DFT results

r2SCAN+rVV10 gives a full inhibitor layer of bis(dimethylamino)dimethylsilane (bound by SiMe2(NMe2)2 → SiC4H12N* + C2H6N*) on uncovered cubic TaN(100) in a distorted form (1.54 nm² periodic slab, molecular surface concentration 1.3 nm⁻²) (remark: this method missed its lab check on layers' densities and losses; its electronic state is in doubt) a mean reaction energy per molecule of -2.61 eV.
transition-state theory on optB88-vdW//r2SCAN+rVV10 predicts that the reaction Cu(dmap)2 → Cu(dmap)* + dmap* (Cu(dmap)2 = bis(1-dimethylamino-2-propoxo)copper) at a full inhibitor layer of aniline (bound by aniline → C6H6N* + ½ H2; 4.5 per nm²) on bare TiN(100) (1.78 nm² cell, gas at 10 Pa) (remark: not checked against measurements; a surface atom is drawn up, over an unknown barrier; from a constrained structure, not a true saddle; its electronic state is in doubt; the final products' energy is unknown; with estimated vibrations) has a log10 of the net rate per site in s⁻¹ at 150 °C, for this reaction in the absence of competing ones of -47.8, a log10 of the net rate per site in s⁻¹ at 250 °C, for this reaction in the absence of competing ones of -39.3 and a log10 of the net rate per site in s⁻¹ at 350 °C, for this reaction in the absence of competing ones of -33.4.
transition-state theory on optB88-vdW//r2SCAN+rVV10 gives the reaction HfCp(NMe2)3 → Hf(C5H5)(NMe2)2* + NMe2* (HfCp(NMe2)3 = (cyclopentadienyl)tris(dimethylamido)hafnium) at a full inhibitor layer of butyltrihydroxysilane (bound by Si(nBu)(OH)3 → SiC4H11O3* + ½ H2; 5.4 per nm²) on bare Cu(111) (1.48 nm² cell, gas at 10 Pa) (remark: not checked against measurements; a surface atom is drawn up, over an unknown barrier; from a constrained structure, not a true saddle; its electronic state is in doubt; the final products' energy is unknown; the reference layer relaxed to a lower form; with estimated vibrations) a log10 of the net rate per site in s⁻¹ at 150 °C, for this reaction in the absence of competing ones of -36.7, a log10 of the net rate per site in s⁻¹ at 250 °C, for this reaction in the absence of competing ones of -30.8 and a log10 of the net rate per site in s⁻¹ at 350 °C, for this reaction in the absence of competing ones of -26.7.
optB88-vdW//r2SCAN+rVV10 gives the reaction O-H* + HfCp(NMe2)3 → O-Hf(C5H5)(NMe2)2* + HNMe2 (HfCp(NMe2)3 = (cyclopentadienyl)tris(dimethylamido)hafnium) at a full inhibitor layer of (dimethylamino)dimethyl(octyl)silane (bound by SiMe2(nOct)(NMe2) + H* → SiC10H23* + C2H7N; 2.8 per nm²), less one molecule per cell, on non-crystalline SiO2 with 4.1 surface OH groups per square nanometer (1.45 nm² surface unit cell) (remark: not checked against measurements; an unconfirmed saddle; one patch of a glass that a learned potential made; the reference layer relaxed to a lower form; the slab has a lower form) a ΔE‡ relative to the separated reactants of -0.08 eV, an activation barrier from the adsorbed state of 1.14 eV and a ΔETS, inhibited minus uninhibited surface, each at its best site of 1.83 eV.